Formula	Space group	Case	Functional	Remark	Result
BiSe2	C2/m	-	r2SCAN+rVV10	-	formation energy -0.35 eV/atom
Ba2Ac5As3S4	I4/mmm, No. 139	(001)-oriented surface	r²SCAN	-	surface energy 0.37 J/m2
CuZn2Al	Pmm2	-	r²SCAN	-	formation energy -0.05 eV/atom
LaMgSiPS6	R3, No. 146	-	r2SCAN+U, at the ground state's structure	-	estimated depth of Ce³⁺'s 5d level below the conduction band 0.24 eV
Ca2CO4	Pnma, No. 62	(102)-oriented surface	r²SCAN	-	surface energy 0.77 J/m2
VSb	Cmcm, No. 63	-	r²SCAN	-	volume 21.1 Å³/atom
Sc16Cu15	Fm-3m	no spin	r²SCAN	-	formation energy -0.24 eV/atom
HfGe3O8	P2/c, No. 13	-	r²SCAN	-	volume 10.4 Å³/atom
LiAlMo2N4	Pnnm	-	r²SCAN	-	shear modulus 209 GPa; Young's modulus 499 GPa
K2Dy4Cu4S9	C2/m	-	DD-RSH-CAM	4f levels left out	calculated band gap 2.32 eV
Ta8Nb8InSe6S	Cm, No. 8	-	r2SCAN+rVV10	-	volume 18.4 Å³/atom
PbTiSiO5	C2/c	-	HSE	-	volume 12.4 Å³/atom
rock-salt CaO	Fm-3m	-	DD-r2SCANH	-	excess of the least direct gap over the band gap by DD-r2SCANH 0.43 eV
Cs3C8	R-3m, No. 166	-	r2SCAN+rVV10	-	density 2.52 g/cm³; energy above competing phases 21 meV/atom; cohesive energy 5.87 eV/atom; states at Fermi level 0.42 per eV per atom
DyAuS2	R-3m, No. 166	-	HSE	4f moments left out	magnetic moment 0.00 μB/atom
orthorhombic Bi2Se3	Pnma, No. 62	-	r2SCAN+D4	-	mean surface energy of the equilibrium shape 0.31 J/m²; share of the equilibrium shape on its main form of face 41 %; flatness of the equilibrium shape 1.41; elongation of the equilibrium shape 1.44; sphericity of the equilibrium shape 0.84; formation energy of a 5 nm particle -0.349 eV per atom